GaCu₄Y in Cmmm, partner: Al(001) by r2SCAN+rVV10 => adhesion energy per unit area on Al(001) calculated with r2SCAN+rVV10 2.83 J/m^2, ratio of work of adhesion to work of cohesion for the interface with Al(001) (DFT, r2SCAN+rVV10) 1.15